Computed values

| formula | method | remark | standard deviation among sites of the thermodynamic charge transition level (+2/0) [eV] |
|---|---|---|---|
| low-density a-InGaZnO4 containing one V_O, ρ = 5.24 g cm⁻³ | DD-PBE0 | a learned potential made the glass; not checked against measurements | 0.42 |